Computed values

Ag₂GeTeO₆ (R3), hole-type charge carriers by HSE06+SOC => thermopower at 900 K for a doping level of 1e+18 cm⁻³ 832 μV/K, thermopower at 900 K for a doping level of 1e+19 cm⁻³ 634 μV/K, thermopower at 900 K for a doping level of 1e+20 cm⁻³ 435 μV/K, thermopower at 900 K for a doping level of 1e+21 cm⁻³ 237 μV/K
leningradite V₂Cu₃PbO₈Cl₂ by DFT-r2SCAN => phonon cut-off frequency ν_max 923 cm^-1, ωLO,max at Γ 923 cm^-1, arithmetic mean of the phonon frequencies 328 cm^-1, Debye characteristic temperature from the first moment of the phonon spectrum 628 K, largest phonon band gap 214 cm^-1, zero-point energy 60.9 meV atom⁻¹
GaSc₂F₉ (P3̄m1) by DFT-HSE06 => high-frequency dielectric constant 2.01, refractive index 1.42, optical birefringence 0.001, normal-incidence reflectivity from ε∞ 0.030, optical polarizability 11.0 Å³ per formula unit
HfPdBa₂O₆ (Fm3̄m) by r2SCAN+SOC (remark: The undoped crystal's own electrons and holes change the coefficient by 10 μV/K or more up to 10¹⁸ per cm³ at 900 K, and the second set's often at heavier doping and lower temperature too. Those values hang on the gap, and on giving electrons and holes the same relaxation time. r2SCAN usually makes a gap too narrow. HSE06 gives these bands a gap of 2.85 eV) => intrinsic conductivity per unit relaxation time (σ/τ) at T = 900 K 0.0059 ×10¹⁸ per Ω m s
monoclinic WCoSr₂O₆ by r2SCAN+U => root mean square displacement (RMSD) of Sr along the crystallographic a axis at 298 K 0.086 angstrom, b-axis RMS displacement of Sr at 298 K 0.090 angstrom, root mean square atomic displacement (Sr, ∥ c, 298 K) 0.088 angstrom, root mean square displacement (RMSD) of Co along the crystallographic a axis at 298 K 0.067 angstrom, b-axis RMS displacement of Co at 298 K 0.068 angstrom, root mean square atomic displacement (Co, ∥ c, 298 K) 0.070 angstrom
KLuO2 (R-3m), at 600 K by DFT-r2SCAN => phonon frequency at 50% of cumulative κ_lat (grain size 100 nm) 103 cm^-1, phonon frequency at 90% of cumulative κ_lat (grain size 100 nm) 173 cm^-1
orpiment (As₂S₃), negative charge carriers (e⁻) by r2SCAN+SOC => thermopower at 300 K for a doping level of 1e+18 cm⁻³ -644 μV/K, thermopower at 300 K for a doping level of 1e+19 cm⁻³ -446 μV/K, thermopower at 300 K for a doping level of 1e+20 cm⁻³ -251 μV/K, thermopower at 300 K for a doping level of 1e+21 cm⁻³ -79 μV/K
AgI (P6₃mc) by r2SCAN+rVV10 => phonon cut-off frequency ν_max 135 cm^-1, arithmetic mean of the phonon frequencies 76 cm^-1, Debye characteristic temperature from the first moment of the phonon spectrum 145 K, largest phonon band gap 0 cm^-1, zero-point energy 14.1 meV atom⁻¹, cV(298 K) 0.210 kJ/(kg K) [experimental value: AgI (zincblende, F-43m): Debye temperature = 134 K]